compound, symmetry, case, method, calculated electronic band gap [eV]
ZrNbAs, "P4/nmm, #129", -, PBEsol, 0.00
Zr₃MoRu₂Si₃, "Amm2, #38", -, optB86b-vdW, 0.00
ordered Sn₀.₁₂₅Ge₀.₂₅Si₀.₆₂₅, "P4̄2m, #111", "uniaxial strain ∥ [001]: +2%, transverse dimensions constant", r2SCAN0, 1.47
Sr₂HfSnO₆, "C2/m, #12", in the Sr₂TiSnO₆ lattice, DD-r2SCANH, 7.97
In₆AlP₅As₂, "R3m, #160", -, r2SCAN, 0.85
Au₂SnSb, "R3̄m, #166", (112̄0) in-plane biaxial strain of -1.5%, HSE12s, 0.00
Ca₄TeSF₄, "C2/m, #12", in the Ca₄SeSF₄ lattice, PBEsol, 2.21
Ca₄Au₂AsP, "P2/m, #10", -, PBEsol, 0.00